Calculated properties

hydroxylated α-Al2O3(0001) slab bearing 15.3 bridging OH per square nanometer of surface, band of the antisymmetric C-H stretch of CH3 bonded to C (2 modes per cell) at the reacting site after the step O-H* + Ru(EtCp)2 → O-Ru(EtCp)* + EtCpH, 1.4 nm² surface cell / r²SCAN+rVV10 (remark: such values missed their lab check in r2SCAN+rVV10; the product may have lower forms) / ω_harm (lowest mode of the band): 3079 cm^-1 / highest harmonic normal-mode frequency within the band: 3093 cm^-1 / harmonic vibrational frequency for an electric field normal to the surface: 3091 cm^-1 / harmonic IR band position for light polarized parallel to the surface: 3080 cm^-1
hydroxylated (101) face of α-cristobalite SiO2 with 4.9 OH nm⁻² present as single silanols, band of the symmetric N-C stretch of CH3 bonded to N (3 modes per cell) at the reacting site after the step O-H* + HfCp(NMe2)3 → O-Hf(NMe2)3* + CpH, 1.6 nm² surface cell / r²SCAN+rVV10 (remark: such values missed their lab check in r2SCAN+rVV10; the product may have lower forms) / ω_harm (lowest mode of the band): 938 cm^-1 / highest harmonic normal-mode frequency within the band: 984 cm^-1 / harmonic vibrational frequency for an electric field normal to the surface: 982 cm^-1 / harmonic IR band position for light polarized parallel to the surface: 962 cm^-1
otherwise hydrogen-terminated Si(110) surface, band of the bend of SiH bonded to three Si (8 modes per cell) at the reacting site after the step SiCl4(g) → SiCl3* + Cl* (at two bonded surface atoms (bare Si and bare Si)), 1.3 nm² surface cell / r²SCAN+rVV10 (remark: the product may have lower forms) / ω_harm (lowest mode of the band): 600 cm^-1 / highest harmonic normal-mode frequency within the band: 663 cm^-1
β-Si3N4(0001) (NH2: 6.0 nm⁻², NH: 6.0 nm⁻²), band of the Si-N stretch of NH2 bonded to Si (mixed with the motion of the slab's own bonds; 5 modes per cell) at the reacting site before the step Ru(dmbd)(CO)3 → Ru(dmbd)(CO)2* + CO (dmbd = 2,3-dimethylbutadiene), 1.5 nm² surface cell / r²SCAN+rVV10 (remark: such values missed their lab check in r2SCAN+rVV10) / ω_harm (lowest mode of the band): 825 cm^-1 / highest harmonic normal-mode frequency within the band: 848 cm^-1 / harmonic vibrational frequency for an electric field normal to the surface: 848 cm^-1 / harmonic IR band position for light polarized parallel to the surface: 831 cm^-1
clean (0001) surface of ruthenium, band of the torsion of CH3 bonded to N (the lower in wavenumber of 2 such; 2 modes per cell) at the reacting site after the step Ta(NMe2)5 → Ta(NMe2)4* + NMe2*, 1.0 nm² surface cell / r²SCAN+rVV10 (remark: such values missed their lab check in r2SCAN+rVV10; the product may have lower forms) / ω_harm (lowest mode of the band): 324 cm^-1 / highest harmonic normal-mode frequency within the band: 329 cm^-1
saturated AlN(10-10) with one Al–NH2 bond per topmost Al and one N–H bond per topmost N, band of the Al-N stretch of NH2 bonded to Al (2 modes per cell) at the reacting site before the step N-H* + SiMe3(NMe2) → N-SiMe3* + HNMe2, 0.9 nm² surface cell / r²SCAN+rVV10 / ω_harm (lowest mode of the band): 715 cm^-1 / highest harmonic normal-mode frequency within the band: 737 cm^-1 / harmonic vibrational frequency for an electric field normal to the surface: 737 cm^-1 / harmonic IR band position for light polarized parallel to the surface: 730 cm^-1
amorphous InGaZnO4 with 6.9 OH per nm², band of the symmetric C-H stretch of CH3 bonded to C (2 modes per cell) at the reacting site before the step O-AlMe(OiPr)* + H2O → O-Al(OH)(OiPr)* + CH4 (earlier: AlMe2(OiPr) monomer binds at O-H and loses Me as CH4), 1.2 nm² cell / r²SCAN+rVV10 (remark: such values missed their lab check in r2SCAN+rVV10; one small patch, and a learned potential made the glass) / ω_harm (lowest mode of the band): 2997 cm^-1 / highest harmonic normal-mode frequency within the band: 3018 cm^-1 / harmonic vibrational frequency for an electric field normal to the surface: 3016 cm^-1 / harmonic IR band position for light polarized parallel to the surface: 3003 cm^-1